Calculated properties

Q: What does r²SCAN+rVV10//rev-vdW-DF2 give for CCHC(C)O* → CCHCC* + O* on Ru(10-11) (remark: the same calculation in rev-vdW-DF2 missed its lab check)?
A: The transition-state energy relative to the adsorbed reactant is 1.20 eV.

Task: estimate the r2SCAN result for an In atom (with a share of the trapped electrons; neighbours O at 2.04, 2.12 and 2.17 Å; nearest metal In at 2.77 Å; 2.07 Å from the defect) at an O vacancy (charge 0; the missing O was bonded to 2 In and 1 Zn; nearest metals In at 2.1 Å, In at 2.2 Å, Zn at 2.5 Å, Zn at 2.8 Å and Zn at 3.6 Å) in amorphous InGaZnO4 of low density (4.75 g/cm³) (remark: not checked against measurements; a learned potential made the glass; with the core hole its sign may differ).
Answer: ΔE<sub>B</sub>(In 1s, initial state) with respect to the pristine-film In average 0.57 eV and initial-state chemical shift of the In 1s XPS binding energy from the same atom's defect-free value 0.25 eV

Q: What does r²SCAN+rVV10 give for a gain peak (mostly the antisymmetric deformation of CH3 bonded to O) in the infrared difference spectrum (after less before, reacting groups only, field normal to the surface, 20 cm-1 line width) of the step O-H* + SiPh(OMe)3 → O-SiPh(OMe)2* + MeOH on a-SiO<sub>2</sub> terminated by OH at an areal density of 4.1 nm⁻² (cell area 1.5 nm²) (remark: not checked against measurements; one small patch, and a learned potential made the glass; the product may have lower forms)?
A: The ΔI<sub>IR</sub> gained per cell (equal-height single line) is 7.3 km/mol.

Task: estimate the rev-vdW-DF2 result for zirconium tetraiodide (space group C2/c, #15) (remark: not checked against measurements; has imaginary modes).
Answer: ΔE<sub>f</sub> (from solid Zr and I₂ gas) -1.25 eV per atom

Q: What does r²SCAN + defect scattering theory give for off-center N on W's site in W5Si3 (space group I4/mcm) (the 4b W site) (remark: not checked against measurements; spin-orbit coupling would change it)?
A: The orientationally averaged specific residual resistivity (dilute limit) is 58.9 μΩ cm per at.%, the residual resistivity increase per at.% of defects along [100], dilute limit is 52.6 μΩ cm per at.% and the c-axis residual resistivity per atomic percent in the dilute limit is 71.7 μΩ cm per at.%.

Task: estimate the PBE0-D3(BJ)//ωB97X-D3(BJ) result for gaseous Ir(C5Me5) (name: (pentamethylcyclopentadienyl)iridium) (remark: not checked against measurements).
Answer: first VDE of the corresponding monoanion 0.95 eV

Q: What does LAK on r²SCAN geometries give for a Zn atom (neighbours O at 1.99, 2.08, 2.13 and 2.23 Å; H at 1.74 Å; nearest metal In at 3.02 Å; 1.74 Å from the defect) at an O vacancy holding one H (charge 0; as H on metal; the missing O was bonded to 1 In and 3 Zn; nearest metals Zn at 1.7 Å, In at 1.9 Å, Zn at 2.1 Å, Zn at 2.6 Å and Zn at 3.5 Å) in non-crystalline In–Ga–Zn oxide with [In]:[Ga]:[Zn] = 1:1:2 (remark: not checked against measurements; a learned potential made the glass; it may ionize in a larger cell; the isotropic part lacks core polarization; this form is never the stable one in HSE06)?
A: The isotropic HFCC of ⁶⁷Zn is 69.3 MHz, the smallest-magnitude principal value of the ⁶⁷Zn hyperfine tensor is 66.2 MHz, the intermediate-magnitude principal value of the ⁶⁷Zn hyperfine tensor is 66.8 MHz and the largest-magnitude ⁶⁷Zn A-tensor principal component is 74.9 MHz.

Q: What does r²SCAN+rVV10 give for the reaction InMe3 → InMe2* + Me* (InMe3 = trimethylindium) at a full inhibitor layer of aniline (bound by aniline → C6H6N* + ½ H2; 2.6 per nm²) on pristine Mo(110) (1.54 nm² supercell) (remark: not checked against measurements; an unconfirmed saddle)?
A: The TS energy relative to separated reactants is 1.06 eV and the activation energy E<sub>a</sub> referenced to the adsorbed state is 1.87 eV.

Task: estimate the rev-vdW-DF2 result for Al/Ir-terminated IrAl(110) with adsorbed HCN (remark: this method missed its lab check).
Answer: adsorption energy ΔE<sub>ads</sub> (exothermic negative) -1.25 eV and E<sub>form</sub> (ref. CH<sub>4</sub>(g), NH<sub>3</sub>(g), H<sub>2</sub>(g)) 1.96 eV

Q: What does HSE06 give for Si on C's site in B4C (space group Cm) (on the 2a site with 6 B neighbours at a mean 1.74 Å)?
A: The shortest Si–B bond length, q = 0 is 1.82 Å and the off-centre displacement of the Si atom at charge 0 is 0.19 Å.

Q: What does LDA + Kubo-Greenwood on PBEsol geometries give for randomly placed Ge atoms on Si sites in CoSi2 (space group Fm-3m) (2.9 per 100 lattice sites, or 4% of the Si sites, atoms at rest, averaged over directions) (remark: not checked against measurements; the extrapolation to zero broadening is over 20% unsure; unreliable and perhaps mostly an artifact, as the method gives even the perfect crystal a sizable resistivity)?
A: The residual resistivity ρ<sub>0</sub> is 1.1 μΩ cm and the residual electrical resistivity normalized by defect concentration is 0.38 μΩ cm per % of sites.

Task: estimate the r²SCAN+rVV10 result for H2 adsorbed on amorphous Si3N4 with 4.3 NH2 and 4.3 NH per nm², carrying the product of RuO4 → RuO4* (with new covalent bonds) (1.16 nm² supercell) (remark: one patch of a glass that a learned potential made; the precursor's own reaction is doubtful; the slab has a lower form).
Answer: μ<sub>cell</sub>(after adsorption) − μ<sub>cell</sub>(before adsorption), positive for the positive end outward -0.01 e Å, zero-point vibrational energy correction to E<sub>ads</sub> 0.05 eV and entropy change on adsorption (harmonic approximation, 250 °C, 1 bar) -75 J/(mol K)

Task: estimate the optB88-vdW//rev-vdW-DF2 result for CH<sub>3</sub>CHCH<sub>2</sub> adsorbed on the Al-terminated Al<sub>3</sub>Ti(110) surface (remark: the same calculation in rev-vdW-DF2 missed its lab check).
Answer: adsorption energy ΔE<sub>ads</sub> (exothermic negative) -0.45 eV and formation energy with CH<sub>4</sub>(g) and H<sub>2</sub>(g) as reference states 2.35 eV

Q: What does r²SCAN-D4//ωB97X-D3(BJ) give for the gas-phase DEA reaction CFClI + e⁻ → CFI⁻ + Cl (remark: not checked against measurements)?
A: The thermodynamic threshold energy at 0 K is 1.17 eV.

Q: What does PW6B95-D3(BJ)//ωB97X-D3(BJ) give for the gas-phase reaction WF6 + SiH(OSiH3)3 → WHF5 + SiF(OSiH3)3 (second reactant: a molecular model of a hydride; surface modeled: silica) (remark: not checked against measurements)?
A: The enthalpy of the singlet transition state relative to the separated reactants at 298 K is 85.0 kJ/mol.

Q: What does r2SCAN give for a C<sub>i</sub> center in m-hafnia (charge +4, C1 symmetry, local vibrational mode: the 4th highest of 4, mostly of atoms other than the defect's C) (remark: the structure may be metastable in r2SCAN)?
A: The KE(O)/KE(mode) for O at 1.39 Å from defect C (higher ratio of 2 such atoms) is 0.34, the proportion of the vibrational mode's kinetic energy carried by an O neighbour 1.39 Å away from the C of the defect (lesser share of 2 such neighbours) is 0.27, the fraction of the mode's kinetic energy on one O atom 1.40 Å from the defect C atom is 0.21, the fraction of the mode's kinetic energy on one O atom 1.43 Å from the defect C atom is 0.13 and the fractional contribution of the defect's carbon atom to the kinetic energy of the mode is 0.03.